DFT results

[DFT (PBEsol)] Fe4Co2PdNi (P4mm) (remark: doubtful): N(E) within ~0.4 eV of EF = 0.932 states/eV per atom, spin polarization near EF = -61.25 %
[r2SCAN+SOC] RhNi (I41/amd) (remark: doubtful: a missing or small moment may come from starting with too little spin, or none): N(E) within ~0.2 eV of EF = 1.527 states/eV per atom
[r2SCAN+rVV10] Sc2Zr2Fe2SiGe3 (Cm): formation enthalpy = -0.70 eV per atom
[HISS] Pt3Cu2Al10 (C2/m), neutral platinum antisite on the aluminum site (site 1 of 5), 45-atom supercell: N(E) within ~0.4 eV of EF = 0.306 states/eV per atom
[DFT (PBEsol)] scheelite GdVO4: net magnetic moment μ = 1.17 μB/atom
[sX-LDA] InGa2P2Sb (Cm), (010)-oriented surface, t_film = 8.2 Å: electron affinity = 4.08 eV
[r2SCAN meta-GGA] AgNb3O8 (Cm), oxygen-site phosphorus (site 7 of 8), site fraction 1/24: energy of substitution = 6.06 eV
[LAK] B3N2As (I-4m2), (100)-oriented surface, t_film = 7.1 Å (remark: doubtful): workfunction = 3.90 eV
[TPSS] Ag2Al2S3Te (C2): formation enthalpy = -0.61 eV per atom
[r2SCAN+D3(BJ)] ZrTiGe2O8 (Cm), neutral hydrogen in an interstitial position, 36-atom supercell, referenced to the pure elements: E_f = 0.65 eV
[HISS] Cs3AgF4 (Immm), (100)-oriented surface, t_film = 10.1 Å: computed Eg^dir = 3.770 eV
[HSE06 hybrid DFT] MgV6P4 (P-6m2), phosphorus-site antimony (6-fold site), site fraction 1/12: N(E) within ~0.4 eV of EF = 0.527 states/eV per atom
[rVV10] Sb4TeSe3Br4 (P3m1): volume = 31.5 Å³ per atom
[DFT (PBEsol)] Pd2AuBi4 (R-3m), (10-11)-oriented surface, t_film = 11.8 Å: surface formation energy = 0.59 J m⁻²
[MACE-MPA-0 (machine-learned potential)] TaNbRu4Rh2 (Pmm2), neutral missing ruthenium atom (site 1 of 4), 32-atom supercell, referenced to the pure elements: E_f = 2.40 eV
[AM05] Ba2SiS4 (P2_1/m), neutral missing barium atom (11-fold site), 28-atom supercell (remark: doubtful: the moment doesn't fit the electron count, so bands are partly filled on this k-mesh): net magnetic moment of the simulation cell (spin only) = 1.335 μB, maximum site-projected spin moment = 0.182 μB
[PET-OMat-S (machine-learned potential)] rhombohedral LiNbO3 (R3c), niobium-site selenium, site fraction 1/8: energy of substitution = 7.58 eV
[SevenNet-0 (machine-learned potential)] MgZnSSe (P63mc), (10-10) surface, 3.5 Å film: surface formation energy = 0.32 J m⁻²
[r2SCAN meta-GGA] VRh2Ga (I4/mmm), (100) surface, 7.8 Å film: net magnetic moment μ = 0.23 μB/atom
[MACE-MPA-0+D3(BJ) (machine-learned potential)] Li4H16As3PC4O12 (P1): volume = 10.8 Å³ per atom
[r2SCAN meta-GGA] TaWIr6 (P4/mmm), neutral missing iridium atom (site 2 of 2), 32-atom supercell: mean radial displacement of the defect's first coordination shell (positive outward) = -0.034 Å, max. displacement of host atoms = 0.119 Å
[r2SCAN meta-GGA] InAl2NP2 (Imm2), neutral missing aluminum atom, 30-atom supercell: max. displacement of host atoms = 0.607 Å
[HSE06 hybrid DFT] Ag2HgGeTe2S2 (C2): computed energy band gap = 1.06 eV
[DFT (PBEsol)] MnNiSe2O8 (P-3m1), neutral Se vacancy, 36-atom cell (remark: not the ground state; doubtful): net magnetic moment of the simulation cell (spin only) = 15 μB
[DFT (PBEsol)] CoPd3Ni4 (C2/m), cobalt-site zinc, site fraction 1/4: energy of substitution = -0.89 eV
[DFT (PBEsol)] Zr2Ti6Si7Ge (Cm), neutral missing silicon atom (site 4 of 5), 32-atom supercell, referenced to the pure elements: E_f = 3.03 eV
[r2SCAN meta-GGA] Hf3Pt2PdZnIn2 (Cm), neutral palladium antisite on the hafnium site (6-fold site), 27-atom supercell, referenced to the pure elements (remark: doubtful: a label or description may not fit the structure that was computed): E_f = 1.64 eV
[r2SCAN meta-GGA] Al5AsTe4 (Immm): volume = 23.5 Å³ per atom
[DFT (PBEsol)] Ir5Rh4 (Immm), (001)-oriented surface, t_film = 5.7 Å: N(E) within ~0.2 eV of EF = 1.455 states/eV per atom
[DFT-LDA] Hg2SeTe (R3m), neutral tellurium antisite on the selenium site (site 2 of 2), 32-atom supercell, referenced to the pure elements (remark: doubtful: it includes the strain energy of another functional's geometry): E_f = -0.07 eV
[DFT (PBEsol)] BaIn2Ir4Sn4 (I-42m): formation enthalpy = -0.42 eV per atom
[PET-MAD-S 1.6 (machine-learned potential)] Mg4Pt2Ag (R-3m): min. optical phonon freq. at Γ (imag. as negative) = 64.44 cm^-1